DFT results

formula	symmetry	case	functional	remark	mean electron mass [m_e]	expt.
KBiCl4	-	2D slab	RPBE+D3	doubtful	0.66	-
B12PbSn	P4/mmm	-	LDA	doubtful	0.26	-
LiCaP	P-62m	+2% (0001) biaxial strain	GGA-PBEsol	-	0.36	-
zinc-blende CdS	F-43m	+0.75% biaxial strain in the (110) plane	GGA-PBE	-	0.12	unstrained CdS (P63mc): electron mass = 0.2 m_e (0 K)
SiGe	P3m1	-	r²SCAN	-	0.28	-
ZnSiN2	P3m1	-	LDA	doubtful	0.53	-
W3MoS2Se6	P3m1	-0.8% (0001) biaxial strain	GFN1-xTB (tight binding)	doubtful	1.04	-
delta-GaSe	-	-0.5% axial strain in the [11-20] direction	rev-vdW-DF2	-	0.10	unstrained GaSe (phase not stated): electron mass = 1.6 m_e (along c)
HfZr2TiO8	I-42m	+1% axial strain in the [110] direction	r²SCAN	doubtful	2.91	-
ScNbCl8	P2	-	GGA-PBE	doubtful	3.28	-
Ba2CaAs2	Cmc2_1	+1.2% (001) biaxial strain	GGA-PBEsol	-	0.37	-
Li16Ta2N8O	R-3	-	GGA-PBE	-	0.80	-
Rb4HCl3	Imma	-	RPBE	-	0.84	-
SnGeSi6	Pm	uniaxially strained by +1.5% along [010], zero transverse strain	GGA-PBEsol	doubtful: the gap is so narrow that the bands may be inverted	0.25	-
Al3B5N8	Pmm2	-	LDA	-	0.79	-
ZrTi3O8	C222	+2.4% biaxial strain in (010), no Poisson relaxation	GFN1-xTB (tight binding)	doubtful	1.44	-